Simulation summary

C15 HfFe2, Cu-on-Fe substitution (CuFe), sublattice concentration 1/16 by MACE-MPA-0 (machine-learned potential) => substitution energy E_sub 0.77 eV
PdCoSi4 (P4/mmm, no. 123), Au-on-Pd substitution (AuPd), sublattice concentration 1/4 by DFT (PBEsol) => substitution energy E_sub 1.40 eV
WSSe (P-6m2, no. 187), Sb-on-W substitution (SbW) (next to 6 Se), sublattice concentration 1/12 by PET-OMat-S+D3(BJ) (machine-learned potential) => substitution energy E_sub 4.45 eV
pyrite-type silicon diphosphide, Sb-on-Si substitution (SbSi), sublattice concentration 1/8 by SevenNet-l3i5 (machine-learned potential) => substitution energy E_sub 1.21 eV
NaAuTe (P63/mmc, no. 194), I-on-Te substitution (ITe), sublattice concentration 1/8 by PBE+D3(BJ) (remark: doubtful: it includes the strain energy of another functional's geometry) => substitution energy E_sub 0.00 eV
1T-tantalum disulphide (P-3m1, no. 164), Br-on-S substitution (BrS), sublattice concentration 1/18 by DFT (PBE) (remark: doubtful: it includes the strain energy of another functional's geometry) => substitution energy E_sub -0.14 eV
LaYScAlO6 (R3, no. 146), Sr-on-La substitution (SrLa), sublattice concentration 1/4 by DFT (PBE) => substitution energy E_sub 3.62 eV
rock-salt silver monobromide (Fm-3m, no. 225), Hg-on-Ag substitution (HgAg), sublattice concentration 1/16 by DFT (PBEsol) => substitution energy E_sub 0.40 eV
KInTe2 (I4/mcm, no. 140), Cd-on-In substitution (CdIn), sublattice concentration 1/8 by r2SCAN meta-GGA (remark: doubtful: it includes the strain energy of another functional's geometry) => substitution energy E_sub 1.06 eV
Hf2Si3C5 (Cm, no. 8), Ta-on-Hf substitution (TaHf) (site 1 of 2), sublattice concentration 1/6 by r2SCAN meta-GGA (remark: doubtful) => substitution energy E_sub 0.69 eV
NbWSe4 (P-3m1, no. 164), P-on-Se substitution (PSe) (site 4 of 4), sublattice concentration 1/24 by PET-MAD-S 1.6 (machine-learned potential) (remark: doubtful: it includes the strain energy of another functional's geometry) => substitution energy E_sub 1.20 eV
Ag2O (disilver oxide) (Cmme, no. 67), Mg-on-Ag substitution (MgAg) (site 1 of 2), 1-in-16 doping, with +1.6% equibiaxial strain parallel to (110) by DFT (PBEsol) => substitution energy E_sub -2.85 eV
Si4GeC3 (P-43m, no. 215), N-on-Ge substitution (NGe), sublattice concentration 1/4 by PET-OMat-S (machine-learned potential) => substitution energy E_sub -4.07 eV
Li2PtH4 (I4/mmm, no. 139), Cu-on-Pt substitution (CuPt), sublattice concentration 1/4 by DFT (PBE) (remark: doubtful: it includes the strain energy of another functional's geometry) => substitution energy E_sub 2.61 eV
W2SSe3 (P3m1, no. 156), vanadium-on-W substitution (next to 3 S and 3 Se), sublattice concentration 1/8 by DFT-LDA (remark: doubtful: it includes the strain energy of another functional's geometry) => substitution energy E_sub -0.28 eV
GeSi3 (Cm, no. 8), Ga-on-Si substitution (GaSi) (site 6 of 9), sublattice concentration 1/18 by PET-MAD-S 1.6 (machine-learned potential) => substitution energy E_sub 0.15 eV